tetragonal ordered Mg$_{0.75}$Cd$_{0.25}$Te [P$\bar{4}$m2, No. 115]
functional: r²SCAN and r²SCAN+rVV10
static permittivity: 7.9

orthorhombic Sr$_{3}$(BO$_{3}$)$_{2}$ [Pnnm, No. 58]
functional: r2SCAN
static permittivity: 8.3

tetragonal iron rhodium niobium oxide (FeRhNbO$_{6}$) [P4$_{2}$nm, No. 102]
functional: PBEsol+U
static permittivity: 56.0

Na3BiO3 [I-43m]
functional: r2SCAN
static permittivity: 6.7

orthorhombic SrV$_{2}$O(PO$_{4}$)$_{2}$ [Pnma, No. 62]
functional: r²SCAN+U and HSE06
static permittivity: 9.3

tetragonal barium calcium tungsten oxide (Ba$_{2}$CaWO$_{6}$) [I4/m, No. 87]
functional: r2SCAN
static permittivity: 26.0

Pd3As2S8 [P-3m1]
functional: r²SCAN and r²SCAN+rVV10
static permittivity: 8.3

RuTe2 [Pa-3]
functional: r2SCAN
static permittivity: 24.2

C12H18Mn3N4O18 [P-1]
functional: r²SCAN+U+rVV10 and HSE06
static permittivity: 5.5

hexagonal LiCdBO$_{3}$
functional: r2SCAN
static permittivity: 7.2

pyrophanite (MnTiO$_{3}$)
functional: PBEsol+U
static permittivity: 23.2
experiment: static permittivity 20.4 (ceramic, microwave frequency)

rhombohedral lutetium oxide (Lu$_{2}$O$_{3}$) [R$\bar{3}$c, No. 167]
functional: r2SCAN
static permittivity: 14.3
experiment: Lu2O3 (cubic, Ia-3): static permittivity 12.5 (bulk value)

BaAgSb [P-6m2]
functional: r²SCAN and r²SCAN+rVV10
static permittivity: 19.2

trigonal K$_{2}$TeO$_{3}$ [P$\bar{3}$, No. 147]
functional: r2SCAN
static permittivity: 6.6

orthorhombic Sr$_{4}$N$_{2}$S [Cmcm, No. 63]
functional: r2SCAN
static permittivity: 25.9

SrCaTeSe [R3m]
functional: r²SCAN and r²SCAN+rVV10
static permittivity: 10.8